First-principles data

| formula | space group | case | theory | remark | top zone-centre optical mode [cm^-1] |
|---|---|---|---|---|---|
| ordered MgGe₀.₅Si₀.₅O₃ | Cc | - | SevenNet-0 (machine-learned potential) | without LO-TO splitting | 987 |
| PAsO₄ | Pnma | (001) plane strained biaxially by -0.8% | r²SCAN+rVV10 | without LO-TO splitting | 1259 |